DFT results

* ZrSiBr<sub>2</sub>F<sub>6</sub> in P-42<sub>1</sub>m: r2SCAN ρ<sub>calc</sub> 2.49 g/cm3, energy above the convex hull of competing phases 47 meV/atom, E<sub>coh</sub> per atom 4.86 eV atom⁻¹
* BiSc<sub>6</sub>Se<sub>4</sub> in Cmcm: r2SCAN ρ<sub>calc</sub> 5.52 g/cm3, energy above the convex hull of competing phases 45 meV/atom, E<sub>coh</sub> per atom 4.79 eV atom⁻¹, Fermi-level density of states 0.71 per eV per atom
* Ti7MoN8 in Fm-3m: r2SCAN ρ<sub>calc</sub> 5.91 g/cm3, energy above the convex hull of competing phases 29 meV/atom, E<sub>coh</sub> per atom 6.53 eV atom⁻¹, Fermi-level density of states 0.40 per eV per atom
* CoV<sub>3</sub>O<sub>9</sub> in C2/c: r2SCAN+U ρ<sub>calc</sub> 3.03 g/cm3, energy above the convex hull of competing phases 35 meV/atom
* magnesium dicarbide in P4<sub>2</sub>/mnm: r2SCAN ρ<sub>calc</sub> 2.10 g/cm3, energy above the convex hull of competing phases 310 meV/atom, E<sub>coh</sub> per atom 5.34 eV atom⁻¹; vs observed: density 2.07 g/cm³ (tetragonal)
* Ga<sub>8</sub>Si<sub>48</sub>Te<sub>7</sub> in R3m: r2SCAN+D4 ρ<sub>calc</sub> 3.29 g/cm3, energy above the convex hull of competing phases 46 meV/atom
* Li<sub>2</sub>HgSn<sub>2</sub>F<sub>12</sub> in Cmm2: r2SCAN+rVV10 ρ<sub>calc</sub> 5.08 g/cm3, energy above the convex hull of competing phases 63 meV/atom, E<sub>coh</sub> per atom 3.91 eV atom⁻¹
* Ti<sub>16</sub>Ru<sub>15</sub>Cu in Fm-3m: r2SCAN ρ<sub>calc</sub> 8.44 g/cm3, energy above the convex hull of competing phases 13 meV/atom, E<sub>coh</sub> per atom 6.20 eV atom⁻¹, Fermi-level density of states 0.32 per eV per atom